Calculated properties

Formula, Symmetry, Case, Method, Result
orthorhombic Si₇C, Amm2, -2% biaxial strain in the (010) plane, r2SCAN meta-GGA, "near-Fermi-level density of states (DOS, window half-width ≈ 0.2 eV) 0.079 states/eV per atom; E_strained − E_unstrained 9.891 meV/atom; mean biaxial stress (tension positive) -4.450 GPa"
ScSbSe, P4/nmm, +1.5% uniaxial strain along [001], v2-sregTM, "near-Fermi-level density of states (DOS, window half-width ≈ 0.2 eV) 0.423 states/eV per atom"
hexagonal CoGeN₂, P6₃/mmc, -, r2SCAN meta-GGA, "near-Fermi-level density of states (DOS, window half-width ≈ 0.2 eV) 0.669 states/eV per atom"
rhombohedral Zr₃C, R3̄c, -, AM05, "near-Fermi-level density of states (DOS, window half-width ≈ 0.2 eV) 0.881 states/eV per atom"
trigonal Nb₄CP₂N, P3̄m1, -, WC, "near-Fermi-level density of states (DOS, window half-width ≈ 0.2 eV) 0.455 states/eV per atom"
hexagonal NiTaSi, P6̄2m, on the lattice of ZrNiSi, mBEEF, "near-Fermi-level density of states (DOS, window half-width ≈ 0.2 eV) 0.776 states/eV per atom"
hexagonal AlRuNb₄C₂, P6̄m2, -, HSE06 hybrid DFT, "near-Fermi-level density of states (DOS, window half-width ≈ 0.2 eV) 0.362 states/eV per atom"
trigonal PtSeTe, P3̄m1, -0.75% uniaxial strain along [1-100], r²SCAN+D3(BJ), "near-Fermi-level density of states (DOS, window half-width ≈ 0.2 eV) 0.353 states/eV per atom; E_strained − E_unstrained 0.457 meV/atom; uniaxial tensile stress (negative in compression) -0.929 GPa"